OFR2 predicts that tetragonal Cr1 Ni1 Rh2 [No. 123] (remark: doubtful) has a density of states within about 0.4 eV of the Fermi energy of 1.193 states/eV per atom, a spin polarization near the Fermi level of 39.69 % and a max. atomic spin moment m_s of 2.138 μ_B.

HSE06 hybrid DFT predicts that a tetragonal Hf4 N4 V1(100) slab [No. 87] (13.8 Å thick film) has a calculated energy gap of 0.00 eV.

MS0 gives a monoclinic Cd4 Se1 Te4 Zn1(010) slab [No. 8] (4.5 Å thick film) an ionization potential of 5.56 eV.

r2SCAN meta-GGA gives the (110) surface of Y2CoZn [P4/mmm] (7.2 Å film) a net spin moment of 0.17 μ_B/atom.

DFT (PBEsol) predicts that monoclinic Ba1 Cr1 Cu1 S2 Te1 [No. 11] has a calculated energy gap of 0.21 eV.

r2SCAN meta-GGA gives an Au atom occupying a Ge lattice site in hexagonal Ge3 Y5 [No. 193] (1 in every 12 substituted) a density of states within about 0.4 eV of the Fermi energy of 0.594 states/eV per atom.

HSE06 hybrid DFT gives triclinic Ga1 Lu1 Se1 Te3 Zn1 [No. 1] a volume of 32.8 Å³/atom.

r2SCAN meta-GGA predicts that a neutral vacant Si site (next to 2 Pt, 1 Si and 6 Ti) in monoclinic Pt4 Si4 Ti3 [No. 12] (relative to the pure elements, supercell of 33 atoms) has a formation energy E_f of 2.55 eV.